[PET-OMat-S (machine-learned potential)] Zn2SnSiAs4 [#121] (remark: without LO-TO splitting): top zone-centre optical mode = 386 cm⁻¹
[PET-OMat-S+D3(BJ) (machine-learned potential)] Ca2MgSbBi [#36] (remark: without LO-TO splitting): top zone-centre optical mode = 264 cm⁻¹
[DFT (PBEsol)] BeCu2Br4 [I-42m] (remark: without LO-TO splitting): top zone-centre optical mode = 478 cm⁻¹
[rVV10] InGaSeTe [#186] (remark: without LO-TO splitting): top zone-centre optical mode = 238 cm⁻¹
[SevenNet-0+D3(BJ) (machine-learned potential)] Hg5SeTe4 [#8] (remark: without LO-TO splitting): top zone-centre optical mode = 155 cm⁻¹
[SevenNet-l3i5 (machine-learned potential)] WIr3Co2 [#12] (remark: without LO-TO splitting): top zone-centre optical mode = 227 cm⁻¹
[MACE-MPA-0 (machine-learned potential)] Au5Zn2Ga2 [#12] (remark: without LO-TO splitting): top zone-centre optical mode = 167 cm⁻¹
[PET-OMat-S (machine-learned potential)] MoCo8 [I4/mmm] (remark: without LO-TO splitting): top zone-centre optical mode = 259 cm⁻¹
[PET-MAD-S 1.6 (machine-learned potential)] IrRhIn2 [#225] (remark: without LO-TO splitting): top zone-centre optical mode = 171 cm⁻¹
[Stillinger-Weber (force field)] Zn3STe2 [#44] (remark: without LO-TO splitting): top zone-centre optical mode = 419 cm⁻¹
[DFT (PBEsol)] Sn4SbAs2 [I-42m] (remark: without LO-TO splitting): top zone-centre optical mode = 195 cm⁻¹
[DFT (PBEsol)] HfAuIn [#63] (remark: without LO-TO splitting): top zone-centre optical mode = 166 cm⁻¹
[DFT (PBEsol)] Ag2GeSSe2 [#36] (remark: without LO-TO splitting): top zone-centre optical mode = 324 cm⁻¹
[DFT (PBEsol)] Sc6Sb5Se [C2/m] (remark: without LO-TO splitting): top zone-centre optical mode = 243 cm⁻¹
[DFT (PBEsol)] Ca3Pd4Sn2 [#12] (remark: without LO-TO splitting): top zone-centre optical mode = 217 cm⁻¹
[DFT (PBEsol)] Cr5Mn [#12] (remark: without LO-TO splitting): top zone-centre optical mode = 347 cm⁻¹